Computed values

According to GGA-PBE, Li2CaGe [Fm-3m] has a bulk modulus B of 37 GPa.